DFT results

1. L21 ScCu2Al, tungsten atom occupying a scandium lattice site, sublattice concentration 1/8: GGA-PBEsol substitution energy E_sub 2.2 eV
2. orthorhombic C1 Fe2 P1 Sc1 (Cmcm), neutral iron-on-phosphorus antisite, supercell size: 30 atoms: r²SCAN DOS near EF (about ±0.4 eV) 0.564 states/eV per atom
3. (101) tetragonal Au1 Hf2 Rh2 surface (P4/mbm), d_slab = 10.3 Å: HSE12 theoretical VBM–CBM gap 0.0 eV
4. orthorhombic Co5 Ta3 Ti3 W1 (Imm2): GGA-PBEsol ρ 11.67 g/cm^3, mean nearest-neighbor separation 2.583 angstrom, lattice parameter a 4.282 angstrom, unit cell dimension b 12.79 angstrom, c 6.050 angstrom, average bond length from Ti to its 14 closest atoms 2.791 angstrom
5. monoclinic As1 Bi1 Sr1 (C2/c): r²SCAN (remark: doubtful) DOS near EF (about ±0.4 eV) 0.324 states/eV per atom
6. trigonal Al3 As3 In1 P1 (P3m1), sulfur atom occupying a phosphorus lattice site (next to 3 Al and 1 In), sublattice concentration 1/6: HSE theoretical gap between the highest occupied and lowest unoccupied levels 0.000 eV
7. Nb4Sn8S12Se11Cl (P3m1): r2SCAN+D3(BJ) DOS near EF (about ±0.4 eV) 0.204 states/eV per atom
8. (11-20) trigonal Au2 Ba5 Sr2 surface (P-3m1), d_slab = 4.5 Å: r²SCAN mean nearest-neighbor separation 3.597 angstrom, film thickness (nucleus to nucleus) 2.681 angstrom, shortest interatomic distance 3.132 angstrom
9. Fe12Si3Ge (Pm-3m): SevenNet-0 (machine-learned potential) speed of sound (shear waves, polycrystal) 2.506 km/s, Debye temperature derived from elastic moduli 376.0 K
10. (010) orthorhombic Al5 As3 Sb2 surface (Imm2), d_slab = 10.4 Å: HSE surface energy per unit area 0.7 J/m2
11. tetragonal Co1 Cu1 Pt2 (I4/mmm): PET-OMat-S (machine-learned potential) (remark: without LO-TO splitting) top zone-centre optical mode 218 cm⁻¹
12. AlPSe3 (R3), sheet, 1 layer: LDA electron effective mass 0.20 m0
13. Rh5 V1, thin film exposing the (010) face, ca. 11 Å thick: GGA-PBEsol lattice parameter a 3.764 angstrom, unit cell dimension b 3.781 angstrom, mean nearest-neighbor separation 2.566 angstrom, thickness d from the bottommost to the topmost atom 9.154 angstrom
14. tetragonal zinc oxide (I4cm): GW (G0W0@r2SCAN) theoretical maximum gap around the Fermi energy 2.618 eV, theoretical gap between the highest occupied and lowest unoccupied levels 2.618 eV; vs experiment: ZnO (phase not stated): band gap = 3.35 eV (bulk literature value)
15. (110) tetragonal Ag5 Sc1 Y4 surface (P4/mmm), d_slab = 5.0 Å: HSE work function φ 3.2 eV
16. trigonal Cd2 Cs1 Rb1 Sb2 (P-3m1), tin atom occupying an antimony lattice site, sublattice concentration 1/8: GGA-PBEsol (remark: doubtful: the moment doesn't fit the electron count, so bands are partly filled on this k-mesh) total spin moment ms of the cell 0.554 μ_B, largest on-site spin moment 0.129 μ_B
17. MgCu2-type ScAl2, cadmium atom occupying an aluminum lattice site, sublattice concentration 1/16: GGA-PBEsol DOS near EF (about ±0.4 eV) 0.596 states/eV per atom
18. monoclinic Ag2 F8 Rh1 (C2/m): GGA-PBEsol (remark: without LO-TO splitting) top zone-centre optical mode 608 cm⁻¹
19. monoclinic Bi1 O2 S4 Sb3 (Cm): evGW0@PBEsol median optical excitation energy 4.284 eV
20. NaBeP (P63/mmc), (11-20) surface, 7.3 Å film: HSE surface energy per unit area 1.0 J/m2
21. orthorhombic Au3 Ba2 In9 Sr1 (Fmm2): GGA-PBEsol DOS near EF (about ±0.4 eV) 0.414 states/eV per atom, ΔH_mix relative to BaAuIn3 (I4mm) and SrAuIn3 (I4mm) 1.823 meV atom⁻¹
22. triclinic Ca2 O8 Ru3 (P1), iridium atom occupying a ruthenium lattice site (site 2 of 3), sublattice concentration 1/6: LDA (remark: doubtful: the moment doesn't fit the electron count, so bands are partly filled on this k-mesh) total spin moment ms of the cell 0.768 μ_B, largest on-site spin moment 0.858 μ_B
23. (010) monoclinic As1 Ga1 In1 N1 surface (Cm), d_slab = 5.5 Å: GGA-PBEsol ionization energy 4.9 eV
24. monoclinic Al1 As5 Ga5 Sb1 (Pm), neutral aluminum-on-gallium antisite (site 1 of 5), supercell size: 24 atoms: HSE theoretical maximum gap around the Fermi energy 1.135 eV, theoretical gap between the highest occupied and lowest unoccupied levels 1.135 eV